{"compound": "ZnO", "space_group": "P63mc", "system": "wurtzite phase, under uniaxial compressive stress in the [10-10] direction", "method": "DFT-r2SCAN", "true compressive stress (at 0.8% compressive strain) [GPa]": 0.95, "true compressive stress (at 2% compressive strain) [GPa]": 2.30, "true compressive stress (at 4% compressive strain) [GPa]": 4.41, "true compressive stress (at 6% compressive strain) [GPa]": 6.35, "true compressive stress (at 8% compressive strain) [GPa]": 8.09, "true compressive stress (at 10% compressive strain) [GPa]": 9.50}
{"compound": "CdTe", "space_group": "F-43m", "system": "under uniaxial compression along [110], all other stress components relaxed", "method": "RPBE", "remark": "past the first instability in r2SCAN", "true compressive stress (at 23% compressive strain) [GPa]": 10.4, "true compressive stress (at 24% compressive strain) [GPa]": 9.49}
{"compound": "WC", "space_group": "P-6m2", "system": "WC-type, uniaxial compression along [2-1-10], other stress components relaxed", "method": "DFT-PBEsol", "remark": "the structure may change to another form before the highest stress; past the first instability in r2SCAN", "true compressive stress (at 21.5% compressive strain) [GPa]": 214.4, "true compressive stress (at 22% compressive strain) [GPa]": 214.3, "true compressive stress (at 24% compressive strain) [GPa]": 223.2, "true compressive stress (at 26% compressive strain) [GPa]": 251.2, "true compressive stress (at 28% compressive strain) [GPa]": 286.8, "true compressive stress (at 30% compressive strain) [GPa]": 332.1}
{"compound": "GaSb", "space_group": "F-43m", "system": "under uniaxial compression along [100], all other stress components relaxed", "method": "RPBE", "true compressive stress (at 12% compressive strain) [GPa]": 4.80, "true compressive stress (at 14% compressive strain) [GPa]": 5.07, "true compressive stress (at 16% compressive strain) [GPa]": 5.15, "true compressive stress (at 18% compressive strain) [GPa]": 5.16, "true compressive stress (at 20% compressive strain) [GPa]": 4.97}
{"compound": "TaAl3", "space_group": "I4/mmm", "system": "D0₂₂, [110] uniaxial compression, all other stress components zero", "method": "RPBE", "true compressive stress (at 0.8% compressive strain) [GPa]": 2.32, "true compressive stress (at 2% compressive strain) [GPa]": 6.15, "true compressive stress (at 4% compressive strain) [GPa]": 13.5, "true compressive stress (at 6% compressive strain) [GPa]": 22.2, "true compressive stress (at 8% compressive strain) [GPa]": 32.5, "true compressive stress (at 10% compressive strain) [GPa]": 44.6}